Calculations on tetragonal HfTi2ZrO8 (#89) with PW91 (remark: doubtful: it includes the strain energy of another functional's geometry) yield a Hf3ZrO8–Ti3ZrO8 mixing energy (P-42m endmembers as reference) of -39.77 meV per atom.

With r2SCAN meta-GGA, we obtain for Nb_V in orthorhombic TiVGe4 (#22) (substituted fraction x = 1/6) a substitution energy E_sub of -0.6 eV.

With r2SCAN meta-GGA, we obtain for Ag_Ru in marcasite-type RuSb2 (#58) (substituted fraction x = 1/8) (remark: doubtful: it includes the strain energy of another functional's geometry) a substitution energy E_sub of 1.7 eV.

Calculations on cubic LiAg2Ga (#225) with DFT (PBE) yield a density of states within about 0.4 eV of the Fermi energy of 0.269 states/eV per atom.

With TPSS, we obtain for orthorhombic TiBe (#74) (remark: doubtful: it includes the strain energy of another functional's geometry) a ΔE_mix vs. P63/mmc Be and P63/mmc Ti of -84.90 meV per atom.

Calculations on tetragonal HfTiTa2O8 (#139) with DFT (PBEsol) (remark: doubtful: the cell and its end members may not have kept one structure) yield a HfTaO4–TiTaO4 mixing energy (P4/mmm endmembers as reference) of -12.12 meV per atom.

Calculations on tetragonal Mg2SnSiN4 (#82) with revPBE (remark: doubtful: it includes the strain energy of another functional's geometry) yield a formation enthalpy of -0.7 eV per atom.

Calculations on a (11-20) slab of rhombohedral ordered KCl0.5Br0.5 (#166) (thickness t = 6.6 Å) with DFT (PBE) yield a surface formation energy of 0.2 J m⁻².

With HSE06@PBE, we obtain for a (0001) slab of alpha-Al2O3 (#167) (thickness t = 8.7 Å) a VBM depth below vacuum of 8.0 eV.

With rVV10, we obtain for a 2D form of hexagonal BN (#187) (1 monolayer) an energy of cleavage of 0.4 J m⁻².

Calculations on Cu_i^0 in tetragonal Ca2SnPCl3 (#123) (28 atoms/cell) with DFT (PBE) yield a density of states within about 0.4 eV of the Fermi energy of 0.166 states/eV per atom.

Calculations on Cd_Pt^0 in rhombohedral CdPtF6 (#148) (32 atoms/cell) with r2SCAN meta-GGA (remark: doubtful) yield a M_tot per cell of 1.998 μ_B and a largest atomic spin magnetic moment of 0.148 μ_B.

Calculations on a (11-20) slab of rhombohedral ordered In0.5Al0.5Bi (#166) (thickness t = 4.3 Å) with DFT-LDA yield an electron affinity (EA) of 4.5 eV.

Calculations on a (0 1 0) slab of monoclinic BaSrF2I2 (#11) (thickness t = 9.1 Å) with DFT (PBEsol) yield a VBM depth below vacuum of 6.0 eV.

Calculations on a (1 1 0) slab of vacancy-ordered double perovskite Cs2PtBr6 (#225) (thickness t = 7.5 Å) with r2SCAN meta-GGA yield a mean nearest-neighbour distance of 2.757 Å, a slab thickness between the outermost nuclei of 7.163 Å and a shortest interatomic contact of 2.480 Å.

Calculations on CSi5 (P3m1) with r2SCAN meta-GGA yield a density of states within about 0.4 eV of the Fermi energy of 0.080 states/eV per atom.

With r2SCAN meta-GGA, we obtain for Mo_Ti in tetragonal Ti2Cu (#139) (substituted fraction x = 1/18) a substitution energy E_sub of 0.9 eV.

With DFT (PBEsol), we obtain for V_Ge^0 in tetragonal Hf2Ge (#140) (supercell size: 24 atoms, chemical potential limit: Hf-rich) a formation energy E_f of 1.3 eV.

With DFT (PBE), we obtain for tetragonal Cs2InBiBr4Cl2 (#139) a calculated band gap E_g of 0.9 eV.

With LDA+U, we obtain for Ba2CoMnO5 (P4/mmm) a largest atomic spin magnetic moment of 3.942 μ_B.

With PET-OMAD-S (machine-learned potential), we obtain for rock-salt PbSe (Fm-3m) a highest Γ-point phonon frequency of the simulation cell of 74.34 cm-1.

With r2SCAN meta-GGA, we obtain for a 2D form of rhombohedral Zn2PBr (#160) (1 monolayer) (remark: doubtful) an electron affinity (EA) of 3.4 eV.

Calculations on rhombohedral Bi2Se3 with PBE0@PBE yield a calculated band gap E_g of 1.3 eV. In experiments on it, the band gap is 0.27 eV (tetradymite, 298 K).

With DFT (PBEsol), we obtain for tetragonal LaSiGeNbO8 (#119) (remark: doubtful) an average electron effective mass of 2.73 m0.